Computed values

Formula; System; Method; Remark; Result
amorphous oxide with a metal composition of In:Ga:Zn = 3:2:1; "O atom (bonded to 3 In and 1 Zn; 3.35 Å from the defect) at interstitial H (charge -1; as H on metal; nearest metals Zn at 1.6 Å, In at 1.9 Å, In at 2.8 Å, Ga at 3.1 Å and In at 3.4 Å)"; r²SCAN; "such values missed their lab check; a learned potential made the glass; usually not the lowest form at this charge; includes a lasting rearrangement of the glass; the sign means little, as η is near 1"; "¹⁷O C_Q 3.79 MHz; η_Q 0.99"
amorphous oxide with a metal composition of In:Ga:Zn = 2:3:1; O atom (bonded to 2 In and 1 Ga at 1.83 to 2.19 Å), defect-free, quenched sample 6; LAK on r2SCAN geometries; "such values missed their lab check; a learned potential made the glass"; ¹⁷O C_Q 5.08 MHz
Ga-Zn-O in the amorphous phase (Ga:Zn at. ratio 2:1); "O atom (bonded to 2 Ga and 1 Zn; 2.64 Å from the defect) at interstitial H (charge +1; as a hydroxyl; nearest metals Ga at 2.4 Å, Zn at 2.5 Å, Zn at 2.6 Å, Ga at 2.7 Å and Ga at 3.0 Å)"; r²SCAN; "such values missed their lab check; a learned potential made the glass; includes a lasting rearrangement of the glass"; "¹⁷O C_Q 5.68 MHz; η_Q 0.58"
amorphous oxide with a metal composition of In:Ga:Zn = 1:3:6; O atom (bonded to 1 In, 1 Ga and 1 Zn at 1.82 to 2.12 Å) (the higher in coupling of 2 such), defect-free, quenched sample 8; r2SCAN with semicore states; "such values missed their lab check; a learned potential made the glass"; ¹⁷O C_Q 3.95 MHz
amorphous oxide with a metal composition of In:Ga:Zn = 3:1:1; "O atom (bonded to 3 In and 1 Zn; 3.56 Å from the defect) at interstitial H (charge -1; as a hydroxyl; nearest metals Zn at 2.5 Å, In at 2.6 Å, In at 2.6 Å, Ga at 2.6 Å and In at 2.9 Å)"; r²SCAN; "such values missed their lab check; a learned potential made the glass; metals trap two of the electrons, and in HSE06 such forms are almost never as stable as charge +1; includes a lasting rearrangement of the glass"; "¹⁷O C_Q 1.79 MHz; η_Q 0.52"
amorphous oxide with a metal composition of In:Ga:Zn = 1:4:1; "O atom (bonded to 1 In, 1 Ga and 1 Zn; 3.31 Å from the defect) at an O vacancy holding one H (charge +1; as H on metal; the missing O was bonded to 1 In, 1 Ga and 1 Zn; nearest metals Ga at 1.9 Å, In at 2.2 Å, Zn at 2.2 Å, Ga at 3.4 Å and Ga at 3.6 Å)"; LAK on r2SCAN geometries; "such values missed their lab check; a learned potential made the glass"; ¹⁷O C_Q 5.55 MHz
In-Ga-O in the amorphous phase (In:Ga at. ratio 1:2); "O atom (bonded to 1 In and 2 Ga; 3.47 Å from the defect) at interstitial H (charge -1; as a hydroxyl; nearest metals Ga at 2.4 Å, Ga at 2.6 Å, In at 2.7 Å, Ga at 2.9 Å and In at 2.9 Å)"; r²SCAN; "such values missed their lab check; a learned potential made the glass; metals trap two of the electrons, and in HSE06 such forms are almost never as stable as charge +1; includes a lasting rearrangement of the glass"; "¹⁷O C_Q 6.13 MHz; η_Q 0.29"
amorphous oxide with a metal composition of In:Ga:Zn = 2:1:3; O atom (bonded to 3 In and 1 Zn at 1.99 to 2.29 Å), defect-free, quenched sample 4; r2SCAN with semicore states; "such values missed their lab check; a learned potential made the glass"; ¹⁷O C_Q 2.52 MHz
Ga-Zn-O in the amorphous phase (Ga:Zn at. ratio 1:5); "O atom (bonded to 1 Ga and 3 Zn; 3.11 Å from the defect) at an O vacancy holding one H (charge -1; as H on metal; the missing O was bonded to 1 Ga and 2 Zn; nearest metals Ga at 1.5 Å, Zn at 1.5 Å, Zn at 1.9 Å, Zn at 3.1 Å and Zn at 3.2 Å)"; HSE06 on r2SCAN geometries; "such values missed their lab check; a learned potential made the glass; it may ionize in a larger cell; metals trap two of the electrons, and in HSE06 such forms are almost never as stable as charge +1"; ¹⁷O C_Q 1.95 MHz
amorphous In2O3; O atom (bonded to 4 In at 2.07 to 2.23 Å), defect-free, quenched sample 6; LAK on r2SCAN geometries; "such values missed their lab check; a learned potential made the glass"; ¹⁷O C_Q -3.08 MHz
In-Zn-O in the amorphous phase (In:Zn at. ratio 2:1); "O atom (bonded to 3 In and 1 Zn; 3.46 Å from the defect) at an O vacancy (charge +2; the missing O was bonded to 1 In and 3 Zn; nearest metals Zn at 1.8 Å, Zn at 2.0 Å, In at 2.7 Å, Zn at 2.7 Å and In at 3.3 Å)"; HSE06 on r2SCAN geometries; "such values missed their lab check; a learned potential made the glass"; ¹⁷O C_Q -3.58 MHz
In-Ga-O in the amorphous phase (In:Ga at. ratio 1:5); O atom (bonded to 1 In and 3 Ga at 1.88 to 2.21 Å), defect-free, quenched sample 6; LAK on r2SCAN geometries; "such values missed their lab check; a learned potential made the glass"; ¹⁷O C_Q -2.28 MHz